| crystal | symmetry | case | method | DOS near EF (about ±0.2 eV) [states/eV per atom] |
|---|---|---|---|---|
| Sc5SbP4 | Immm | lattice fixed to that of Y5SbP4 | AM05 | 0.169 |